Calculated properties

A Ga atom (bonded to 4 O at 1.81 to 1.86 Å) in amorphous indium-gallium oxide (1:5 In:Ga) (defect-free, quenched sample 1) was studied in LAK on r2SCAN geometries (remark: such values missed their lab check; a learned potential made the glass), where its ⁷¹Ga quadrupolar coupling constant C_Q equals -19.2 MHz. Within PBE0-D3(BJ)/SMD//B3LYP-D4, the aqueous oxidation of the Si-H bond of Si(SiH3)(SnH3)(OH)-H (a cluster model of SiGeSn) by H2O2 (3 further explicit waters, etchant at 1 mol/L, one-step oxidation) (remark: this method missed its lab check; B3LYP-D4 and ωB97M-V disagree, so the saddle may be misplaced; a lower path may exist) is found to have an effective activation Gibbs energy at 25 °C (maximum rise above the lowest preceding minimum, reactants included) of 123.4 kJ/mol and a log10 of the per-bond transition state theory rate in s⁻¹ at 25 °C in 1 M etchant of -8.8. polar Pca2₁ ZrO2 with cation-site fractions of 3.12% Ga and 3.12% Nb (stress-free, one quasi-random Zr30GaNbO64 cell) was studied in LDA, where its mean static dielectric constant at fixed strain equals 25.4, its static dielectric constant along the long a axis at fixed strain equals 21.6, its ε22(0), electronic plus ionic, at fixed strain equals 27.6 and its εc at fixed strain (static, polar axis) equals 26.9. The reaction [C11H19O2]* + HfCp(NMe2)3 → NMe2* + [C11H19O2]Hf(C5H5)(NMe2)2* (HfCp(NMe2)3 = (cyclopentadienyl)tris(dimethylamido)hafnium) at a full inhibitor layer of 2,2,6,6-tetramethyl-3,5-heptanedione (enol) (bound by Hthd + OH* → C11H19O2* + H2O; 1.4 per nm²), less one molecule per cell, on amorphous SiO2 with 4.1×10¹⁴ OH/cm² (1.45 nm² cell) was studied in r2SCAN+rVV10 (remark: not checked against measurements; one patch of a glass that a learned potential made; other bonds change too; the slab has a lower form), where its final-state energy with products adsorbed, relative to reactants at infinite separation equals -2.13 eV.